Calculated properties

Q: What does HSE06-D3(BJ)//r2SCAN+rVV10 with a ωB97M-V cluster correction give for the reaction GeH3* + H* → GeH2* + H2(g) (elimination from an adsorbed fragment; the group's H leaves with the other site's H) at two bonded surface atoms (Si-GeH3 and Si-H) on otherwise H-terminated Si(110) (A = 1.25 nm² per surface cell) (remark: not checked against measurements; may be too high, as the path was followed without spin; the path's product lies well above the lowest)?
A: The ΔE‡_rev (adsorbed products) is 0.23 eV.